Computed values

1. pristine W(110), reaction Hf(NMe2)4 → Hf(NMe2)3* + NMe2* (Hf(NMe2)4 = tetrakis(dimethylamido)hafnium) at a full inhibitor layer of butanethiol (bound by BuSH → C4H9S* + ½ H2; 6.1 per nm²), lateral cell area 1.48 nm², under 10 Pa of gas: transition-state theory on rev-vdW-DF2//r2SCAN+rVV10 (remark: not checked against measurements; from a constrained structure, not a true saddle; the final products' energy is unknown; with estimated vibrations) lg(r_net / s⁻¹) per site, competing pathways excluded, T = 150 °C -111.3, lg(r_net / s⁻¹) per site, competing pathways excluded, T = 250 °C -91.4, lg(r_net / s⁻¹) per site, competing pathways excluded, T = 350 °C -77.8
2. amorphous HfO2 with 6.7 OH per 100 Å² of surface, reaction O-H* + GaCl3 → O-GaCl2* + HCl, surface cell area 1.19 nm²: rev-vdW-DF2//r2SCAN+rVV10 (remark: not checked against measurements; one patch of a glass that a learned potential made) ΔE, separated reactants → separated products -0.62 eV